Simulation summary

[RPBE on r2SCAN+rVV10 geometries] shorted KNbO₃-based FeCAP (P4mm phase, (001) orientation) with Rh(001) electrodes, 17 cation planes thick, ending in NbO2, fcc Rh strained to fit the film, abrupt single-domain model (remark: not checked against measurements; sensitive to the k-mesh; carriers spilled into the film in r2SCAN+rVV10, so barriers and fields reflect a pinned band edge, not the interface): internal electric field along the film normal (positive along the polarization) = -1.8 MV/cm
[HSE06] ZrHfO₄ [Pc], copper replacing hafnium, polar orthorhombic phase, Hf and Zr in alternate (001) planes, charge -2, spin 1/2, about C1 symmetry, nucleus: O with 1 Hf at 2.11 Å, 2 Zr at 2.12 to 2.21 Å and 1 Cu at 2.19 Å, 2.19 Å from the atom with the most spin: a_iso(¹⁷O) = -25.5 MHz, anisotropic ¹⁷O hyperfine coupling constant b (A∥ = a + 2b) = -7.99 MHz, electric quadrupole interaction constant eQV_zz/h of O-17 = -0.70 MHz, η = 0.66, net spin within the atom's Voronoi cell = 0.043 electrons, PAW-sphere s spin population of the atom = 0.003 electrons
[B2GP-PLYP-D3(BJ)//ωB97X-D3(BJ)] the gas-phase dissociation TiCp(OMe)3 → Ti(OMe)3 + Cp (remark: not checked against measurements): D_0 = 3.20 eV
[LAK on r2SCAN geometries] amorphous In-Ga-Zn oxide (In:Ga:Zn = 1:4:1), Ga atom (bonded to 4 O; 3.32 Å from the defect) at an O vacancy (charge 0; the missing O was bonded to 1 In and 2 Ga; nearest metals Ga at 1.6 Å, Ga at 1.7 Å, In at 2.0 Å, Ga at 3.0 Å and Ga at 3.3 Å) (remark: such values missed their lab check; a learned potential made the glass): gallium-71 quadrupolar coupling C_Q = -17.4 MHz
[r2SCAN on r2SCAN+rVV10 geometries] unsupported (011̄2) slab of corundum-type α-Al₂O₃ (space group R3̄c) containing 6 cation layers, indices defined for lattice constants 4.8, 4.8, 13.0 Å, nothing adsorbed (remark: not checked against measurements): E_surf (mean of both faces) = 1.96 J/m², energy relative to the bulk α (corundum, R-3c) phase = 495.3 meV per cation, abs. face-to-face vacuum-level offset = 0.01 eV
[HSE06 on r2SCAN geometries] non-crystalline In₂O₃, O atom (bonded to 3 In; 3.71 Å from the defect) at interstitial H (charge +1; as a hydroxyl; nearest metals In at 2.7 Å, In at 2.7 Å, In at 2.7 Å, In at 2.8 Å and In at 2.9 Å) (remark: such values missed their lab check; a learned potential made the glass): ¹⁷O quadrupole coupling constant (C_Q) = 5.00 MHz
[r2SCAN+rVV10] bare AlN(10-10), band of the umbrella of CH3 bonded to N (mixed with the antisymmetric deformation of CH3 bonded to N; the lower in wavenumber of 2 such; one mode per cell) at the reacting site after the step SiMe3(NMe2) → SiMe3* + NMe2*, computational cell 0.9 nm² in area (remark: the product may have lower forms): harmonic wavenumber = 1402 1/cm, ν̃_harm with H replaced by ²H = 1021 1/cm
[PBE0-D3(BJ)//ωB97X-D3(BJ)] Ir–OAc bond cleavage in gas-phase Ir(OAc) (remark: not checked against measurements; a ground state's spin is unsure): D_0 = 2.92 eV